{"compound": "Ag1 As3 Si2", "space_group": "Imm2", "method": "HSE06+D3", "total magnetic moment per atom [μB/atom]": 0.0}